Calculated properties

compound & system & functional & remark & result \\
\hline
p(2×1)-O/Mo(110) (0.5 ML, threefold hollow) & C atom (in C11H19O2; bonded to 3 H and C; one of 6 alike) of reacted 2,2,6,6-tetramethyl-3,5-heptanedione (enol) (split into C11H19O2 (on Mo) and H (on O)), adsorbed at a surface density of 0.55 × 10¹⁴ per cm² & r2SCAN ΔSCF on r2SCAN+rVV10 geometries & not checked against measurements; other products may be lower & core-level C 1s binding-energy shift (relative to C bonded to 3 H and C in gaseous Hthd, a mean over 6 such atoms, after adding the adsorbate-free surface's work function) -0.42 eV; initial-state part of the C 1s shift (relative to C bonded to 3 H and C in gaseous Hthd, a mean over 6 such atoms, after adding the adsorbate-free surface's work function) 1.14 eV; final-state (screening) part of the C 1s shift (relative to C bonded to 3 H and C in gaseous Hthd, a mean over 6 such atoms, after adding the adsorbate-free surface's work function) -1.56 eV \\
bare GaN(10-10) & C atom (bonded to 3 H and Pt; C-Pt 2.04 Å; one of 2 alike) of intact adsorbed Pt(MeCp)Me3, coverage 1.01 per nm² & HSE06 ΔSCF on r2SCAN+rVV10 geometries & not checked against measurements; partly dissociated, with a bond stretched by over 18%; at best metastable, as a reacted form is lower & core-level C 1s binding-energy shift (relative to C bonded to 3 H and Pt in gaseous Pt(MeCp)Me3) -0.34 eV \\
0.25 ML O(hcp)/Ru(0001)-(2×2) & C atom (in a molecule with no bond to the surface; bonded to 3 H and Si; 1.5 Å above the adsorbate-free surface's top heavy atom) of intact adsorbed SiMe3(OMe), adsorbed at a surface density of 0.99 × 10¹⁴ per cm² & PBEsol ΔSCF on r2SCAN+rVV10 geometries & not checked against measurements & core-level C 1s binding-energy shift (relative to C bonded to 3 H and Si in gaseous SiMe3(OMe), after adding the adsorbate-free surface's work function) -0.78 eV \\
SiO$_{2}$ (amorphous, dried, strained and exposed Si, free OH: 1.4/nm²) & C atom (bonded to 2 H, N and C; one of 4 alike) of intact adsorbed Zr(NEtMe)4, adsorbed at a surface density of 0.69 × 10¹⁴ per cm² & HSE06 ΔSCF on r2SCAN+rVV10 geometries & not checked against measurements; one small patch, and a learned potential made the glass; the surface is metastable, as it has a lower form; at best metastable, as a reacted form is lower & core-level C 1s binding-energy shift (relative to C bonded to 2 H, N and C in gaseous Zr(NEtMe)4) 0.40 eV \\
hydroxyl-terminated α-Al$_{2}$O$_{3}$(0001) at a bridging OH coverage of 15.3 nm⁻² & C atom (in C6H16HfN2; bonded to 3 H and N; one of 2 alike) of the adsorbed product of the step O-H* + O-Hf(NEtMe)3* → (O)2Hf(NEtMe)2* + HNEtMe (earlier: Hf(NEtMe)4 binds at O-H and loses NEtMe as HNEtMe), adsorbed at a surface density of 0.73 × 10¹⁴ per cm² & PBEsol ΔSCF on r2SCAN+rVV10 geometries & not checked against measurements; the product may have lower forms & core-level C 1s binding-energy shift (relative to C bonded to 3 H and N in gaseous Hf(NEtMe)4, a mean over 4 such atoms) -1.14 eV \\
SiO2 on the polar faces of 4H-SiC (model 4) & C atom (bonded to 1 C at 1.64 Å and 3 Si at 1.90 to 1.94 Å; 1.7 Å from the defect's centre; 1.3 Å into the 4H-SiC from the interface at the Si face (0001) of 4H-SiC) at a regular C-C bond with added F (charge -1; 0.2 Å into the 4H-SiC from the interface at the Si face (0001) of 4H-SiC) in a stack & HSE06 ΔSCF & atoms' shifts narrowly missed their lab check; one small model of the interface; the passivant doesn't stay bonded at the defect & core-level C 1s binding-energy shift (relative to the mean line inside the 4H-SiC without the defect) 0.30 eV \\
clean m-HfO$_{2}$(-111) & C atom (bonded to 3 H and C) of intact adsorbed BuSH, adsorbed at a surface density of 0.76 × 10¹⁴ per cm² & PBEsol ΔSCF on r2SCAN+rVV10 geometries & not checked against measurements & core-level C 1s binding-energy shift (relative to C bonded to 3 H and C in gaseous BuSH) -0.92 eV \\
bare Ir(111) & C atom (in C9H15Pt; bonded to H, 2 C and Pt, and to Ir of the surface; one of 2 alike) of the adsorbed product of the step Pt(MeCp)Me3 → C9H15Pt* + H* (Pt(MeCp)Me3 dissociates at a C-H bond of the ring's methyl), coverage 0.98 per nm² & RPBE ΔSCF on r2SCAN+rVV10 geometries & not checked against measurements; the product may have lower forms & core-level C 1s binding-energy shift (relative to C bonded to H, 2 C and Pt in gaseous Pt(MeCp)Me3, C-C 1.43 Å, C-Pt 2.33 Å, after adding the adsorbate-free surface's work function) 0.08 eV \\
clean m-ZrO$_{2}$(-111) & C atom (bonded to 2 O, and to O and Zr of the surface) of intact adsorbed CO2, adsorbed at a surface density of 0.75 × 10¹⁴ per cm² & HSE06 ΔSCF on r2SCAN+rVV10 geometries & not checked against measurements; less sure, as electrons probably drifted into a level that the hole pulls down & core-level C 1s binding-energy shift (relative to C bonded to 2 O in gaseous CO2) -3.05 eV \\
bare InP (110) substrate & C atom (bonded to H, 2 C and Hf; one of 5 alike) of intact adsorbed HfCp(NMe2)3, adsorbed at a surface density of 0.68 × 10¹⁴ per cm² & HSE06 ΔSCF on r2SCAN+rVV10 geometries & not checked against measurements & core-level C 1s binding-energy shift (relative to C bonded to H, 2 C and Hf in gaseous HfCp(NMe2)3) 0.15 eV \\
4H-SiC(0001), with one OH on each top Si atom & C atom (in C8H25HfN4; bonded to 3 H and N; one of 8 alike) of reacted Hf(NMe2)4 (turned into C8H25HfN4 (with H from the slab, on O)), coverage 1.02 per nm² & PBEsol ΔSCF on r2SCAN+rVV10 geometries & not checked against measurements; an idealized termination; other products may be lower & core-level C 1s binding-energy shift (relative to C bonded to 3 H and N in gaseous Hf(NMe2)4, a mean over 8 such atoms) -0.44 eV \\
bare Ta(110) & C atom (in C6H18N3Si; bonded to 3 H and N; 5.1 Å above the adsorbate-free surface's top heavy atom; one of 5 alike) of reacted SiH(NMe2)3 (split into C6H18N3Si (on Ta) and H (on Ta)), coverage 0.81 per nm² & RPBE ΔSCF on r2SCAN+rVV10 geometries & not checked against measurements; other products may be lower; the hole is probably overscreened in this small cell; a charge-transfer final state, so the main line may lie higher & core-level C 1s binding-energy shift (relative to C bonded to 3 H and N in gaseous SiH(NMe2)3, after adding the adsorbate-free surface's work function) -0.13 eV \\
bare bixbyite In2O3(111) & C atom (in C5H7O2; bonded to O and 2 C; one of 2 alike) of reacted acetylacetone (enol) (split into C5H7O2 (on In) and H (on O)), coverage 0.56 per nm² & PBEsol ΔSCF on r2SCAN+rVV10 geometries & not checked against measurements; other products may be lower; less sure, as electrons probably drifted into a level that the hole pulls down & core-level C 1s binding-energy shift (relative to C bonded to O and 2 C in gaseous Hacac, C-O 1.25 Å, C-C 1.43 to 1.50 Å) -0.72 eV \\
OH/H-terminated Si(100)-(2×1) (one of each per dimer, all OH on the same side of the dimer row) & C atom (in a molecule with no bond to the surface; bonded to 2 H and 2 C; one of 2 alike) of intact adsorbed BuNH2, adsorbed at a surface density of 0.85 × 10¹⁴ per cm² & HSE06 ΔSCF on r2SCAN+rVV10 geometries & not checked against measurements; the surface is metastable, as it has a lower form & core-level C 1s binding-energy shift (relative to C bonded to 2 H and 2 C in gaseous BuNH2, a mean over 2 such atoms) -0.97 eV \\
gaseous dichloro(methyl)aluminium (AlMeCl2) & C atom (bonded to 3 H and Al), one molecule in free space & CCSD(T) with a fixed core hole on r2SCAN+rVV10 geometries & its lab check passed, but lacked some of these elements & core-level C 1s binding-energy shift (relative to C bonded to 4 H in gaseous CH4) -0.53 eV \\
Cl-terminated Si$_{0.5}$Ge$_{0.5}$(100)-(2×1) (one Cl per dimer atom) & C atom (in CH3; bonded to 3 H, and to Ge of the surface) of reacted AlMe2(OiPr) (split into C4H10AlClO (with Cl from the slab, with no bond to the surface) and CH3 (on Ge)), adsorbed at a surface density of 0.82 × 10¹⁴ per cm² & PBEsol ΔSCF on r2SCAN+rVV10 geometries & not checked against measurements; one random arrangement of the alloy; other products may be lower & core-level C 1s binding-energy shift (relative to C bonded to 3 H and Al in gaseous AlMe2(OiPr)) -0.21 eV \\